* orthorhombic TaIrAl [#63], (101) slab: r2SCAN meta-GGA surface energy 2.36 J/m²
* SrAu2Sn2 [P4/nmm], (100) surface: r2SCAN meta-GGA surface energy 0.68 J/m²
* tetragonal LiSrAgSiS4 [#82], (100) slab: r²SCAN+rVV10 surface energy 0.55 J/m²
* Cs2WO3(TeO3) [P213], (110) surface: r2SCAN meta-GGA surface energy 0.24 J/m²
* GaHf2SbO8 [Immm], (100) surface: r2SCAN meta-GGA surface energy 1.15 J/m²
* Pt2Si [I4/mmm], (112) surface: r2SCAN meta-GGA surface energy 1.52 J/m²
* monoclinic Te2Se [#5], (010) slab: r2SCAN meta-GGA (remark: may be polar) surface energy 0.15 J/m²
* MgPdO3 [C2/m], (10-1) surface: r²SCAN+rVV10 surface energy 1.58 J/m²
* hexagonal LuHf3Be4Ge4 [#187], (11-21) slab: DFT (PBEsol) surface energy 1.98 J/m²
* CuAlGeSiAs4 [I-4], (121) surface: r2SCAN meta-GGA surface energy 0.83 J/m²
* triclinic Rb3ReO5 [#2], (001) slab: r2SCAN meta-GGA surface energy 0.22 J/m²
* cubic boron arsenide, (331) slab: r2SCAN meta-GGA (remark: may be polar) surface energy 1.90 J/m²